First-principles data

compound, symmetry, case, experiment, theory, remark, result
Fe3AlSi2, P4/mmm, "chromium substitutional on iron (next to 4 Al, 6 Fe and 4 Si), substitution level 1/12", -, PBEsol+SOC, -, "density of states within about 0.4 eV of the Fermi level 0.573 states/eV per atom; net spin moment of the cell 2.838 μB; largest spin moment on one atom 1.784 μB; largest orbital moment on one atom, in size 0.010 μB"
scheelite-type LiBiF4, -, "(001) surface, 11.2 Å slab", -, HSE06, -, electron affinity 2.8 eV
Sc3SnCN, P-3m1, -, -, mBEEF, -, density of states within about 0.4 eV of the Fermi level 0.344 states/eV per atom
Pd5Al2, P-1, "neutral palladium-on-aluminum antisite, 28-site supercell, μ_Al at the Al-rich limit", -, vdW-DF3-opt1, doubtful: it includes the strain energy of another functional's geometry, defect formation energy 3.0 eV
Hf5NbRh4, P4/mmm, "(110) surface, 4.7 Å film", -, PBEsol, -, surface energy 1.8 J/m²
Li2HOCl, P4mm, "neutral Li vacancy, 40-atom cell", -, rVV10, doubtful: the result may have an error that comes from the set-up or the analysis, largest spin moment on one atom 0.097 μB
Ni2Cu7, P-31m, "neutral copper vacancy (next to 10 Cu and 2 Ni), 27-atom simulation cell", -, LDA, -, density of states within about 0.4 eV of the Fermi level 0.608 states/eV per atom
Sn3Ge3S2Te4, Cm, -, -, WC, -, theoretical gap between filled and empty levels 0.000 eV
Mg3PdCu, Cmcm, -, -, OFR2, -, density of states within about 0.4 eV of the Fermi level 0.332 states/eV per atom
YRuSi, P4/nmm, "neutral Si vacancy, 24-atom cell", -, PBEsol, -, density of states within about 0.4 eV of the Fermi level 0.792 states/eV per atom
Hf3ZnP, Cmcm, -, -, BLYP, -, density of states within about 0.4 eV of the Fermi level 0.679 states/eV per atom
MnFe6Co7, P2/m, "Ag substituting for Fe (site 1 of 3), 8.33% Ag", -, r²SCAN, -, density of states within about 0.4 eV of the Fermi level 0.541 states/eV per atom; spin polarisation near the Fermi level -51.74 %; net spin moment of the cell 62.69 μB; largest spin moment on one atom 3.288 μB
RbMgSbBr6, P312, "(11-20) surface, 10.6 Å slab", -, r²SCAN, -, surface energy 0.2 J/m²
Bi2Se2Te, Immm, -, Bi2Se2Te (R-3m): formation enthalpy -128 kJ/mol, optB88-vdW, doubtful: it includes the strain energy of another functional's geometry, energy of formation -0.2 eV per atom
K5H4F, Immm, -, -, r2SCAN+rVV10, -, theoretical smallest direct gap 4.120 eV
V5Al3, I4/mmm, "(100) surface, 5.5 Å film", -, r²SCAN, -, mean distance to the nearest neighbour 2.551 Å; distance between the film's outermost nuclei 3.906 Å; shortest distance between two atoms 2.454 Å